Computed values

PBEsol+DMFT at 600 K with a fixed double counting, paramagnetic run on NiAlS2 in I212121, No. 24, double counting: fixed, bands: pbesol, kelvin: 600 finished: paramagnetic DMFT band gap = 1.8 eV, DMFT long-time local moment along one axis in the paramagnetic state, maximum over sites = 0.93 μB, largest DMFT instantaneous on-site magnetic moment (z component) = 1.04 μB
r2SCAN meta-GGA run on LaCo2Ir2B4 in P-4 finished: volume = 11.9 Å3/atom